We ran GGA-PBEsol on monoclinic Mg<sub>4</sub>MnCd<sub>3</sub>S<sub>4</sub>Te<sub>4</sub> (Cm) (+3% uniaxial strain along [010]) and found that its magnetic moment is 0.31 Bohr magnetons per atom.

We ran HSE on trigonal PbMnWO<sub>6</sub> (P312) (spins up-up-down-down) and found that its magnetic moment is 0.00 Bohr magnetons per atom.

We ran vdW-DF-cx on Fe4IrRhSi2 (P-4m2) and found that its magnetic moment is 1.17 Bohr magnetons per atom.

When tetragonal Rb<sub>2</sub>VBr<sub>2</sub>I<sub>4</sub> (I4/mmm) is calculated with GGA-PBEsol, the magnetic moment is 0.11 Bohr magnetons per atom.

We ran DFT-LDA on MnCoAl2 (P4/mmm) and found that its magnetic moment is 0.36 Bohr magnetons per atom.

We ran GGA-PBEsol on hexagonal W<sub>2</sub>Ir<sub>3</sub>Co<sub>3</sub> (P-6m2) (-0.75% biaxial strain in the (11-20) plane) and found that its magnetic moment is 0.16 Bohr magnetons per atom.

When ReCo3 (P63/mmc) (on the lattice of ReIr3) is calculated with r²SCAN, the magnetic moment is 1.39 Bohr magnetons per atom.

When cubic Ti<sub>3</sub>PbO (Pm-3m) (on the lattice of Ti3SnO) is calculated with optB88-vdW, the magnetic moment is 0.44 Bohr magnetons per atom.